Crystal  Space group  Case  Functional  Result  measured
monoclinic Mn2TiS4  No. 12  -  PBEsol  a-axis length 12.37 angstrom; cell length b 3.285 angstrom; unit cell dimension c 5.872 angstrom; crystal density 4.474 g/cm^3; ⟨dNN⟩ 2.328 angstrom; β (conventional cell) 117.2 deg  -
tetragonal InVO4  No. 88  -  r²SCAN  a-axis length 4.910 angstrom; unit cell dimension c 10.95 angstrom; crystal density 5.781 g/cm^3; ⟨dNN⟩ 1.816 angstrom; mean interatomic distance between vanadium and its 4 nearest neighbouring atoms 1.733 angstrom  InVO4 (phase not stated): density 4.61 g/cm³ (crystalline phase)
tetragonal PtNi2Cu3Al6  No. 107  In atom occupying an Al lattice site (next to 6 Al, 2 Cu, 4 Ni and 2 Pt), with 16.7% indium  PBEsol  a-axis length 4.213 angstrom; unit cell dimension c 18.02 angstrom; mean distance between the dopant and its 14 nearest neighbours 2.825 angstrom; lattice volume change on a per-atom basis 4.647 %  -
cubic Sc4O  No. 221  -  r²SCAN  a-axis length 4.552 angstrom  -
Zr5CdPb3  P63/mcm  -  r²SCAN  a-axis length 8.879 angstrom; unit cell dimension c 5.999 angstrom  -
fluorite-type PtAl2  Fm-3m  Co substituting for Al, 1 in 16  r²SCAN  a-axis length 5.894 angstrom; mean distance between the dopant and its 4 nearest neighbours 2.542 angstrom; lattice volume change on a per-atom basis -0.500 %  -
Ba2ZrPdO6  Fm-3m  Ta substituting for Zr, 1 in 4  r²SCAN  a-axis length 8.190 angstrom; mean distance between the dopant and its 6 nearest neighbours 1.987 angstrom; lattice volume change on a per-atom basis -0.031 %  -
triclinic In7PAsSb5  No. 1  -  r²SCAN  a-axis length 4.524 angstrom; cell length b 7.840 angstrom; unit cell dimension c 13.56 angstrom  -
tetragonal Zr2Pd9Zn  No. 123  Li atom occupying a Pd lattice site (site 4 of 4), site fraction 1/36  PBEsol  a-axis length 3.940 angstrom; unit cell dimension c 11.73 angstrom; mean distance between the dopant and its 12 nearest neighbours 2.759 angstrom; lattice volume change on a per-atom basis -0.200 %  -
L12 Pt3Ag  Pm-3m  Au substituting for Pt, 1 in 24  r²SCAN  a-axis length 3.974 angstrom; mean distance between the dopant and its 12 nearest neighbours 2.829 angstrom; lattice volume change on a per-atom basis 0.468 %  -
trigonal ZrSn2Se6  No. 162  -  HSE06+D3  a-axis length 6.612 angstrom; unit cell dimension c 6.422 angstrom; crystal density 5.480 g/cm^3; ⟨dNN⟩ 2.700 angstrom; average interlayer distance d 6.422 angstrom  -
Ti2CoPdGe2  Amm2  Ir substituting for Co (next to 4 Ge, 2 Pd and 6 Ti), 1 in 6  r²SCAN  a-axis length 7.431 angstrom; cell length b 11.13 angstrom; unit cell dimension c 6.440 angstrom; mean distance between the dopant and its 12 nearest neighbours 2.777 angstrom; lattice volume change on a per-atom basis 0.774 %  -